{"formula": "NaBiTeSe", "sg": "R3m", "case": "pair: Se Te", "xc": "PET-MAD, in a cluster expansion on structures that the potential relaxed and DFT didn't", "disordering temperature from a cluster expansion fitted to a machine-learning potential [K]": 230, "T for full site disorder (MLIP-based CE) [K]": 240, "antisite fraction at 1000 K from an MLIP-based cluster expansion [%]": 50, "energy of ordering from the cluster expansion of a machine-learned force field [meV atom⁻¹]": 7}